DFT results

Task: estimate the r²SCAN result for Mg2ScNbO6 (R3) (at 600 kelvin).
Answer: lattice thermal conductivity 4.3 W/(m K), isotopically pure lattice thermal conductivity 4.4 W/(m K), lattice thermal conductivity in 100 nm grains 3.5 W/(m K), lattice thermal diffusivity 1.2 mm²/s, isochoric heat capacity 3.48 MJ/(m³ K) and heat capacity weighted anharmonic linewidth percent of frequency 3.8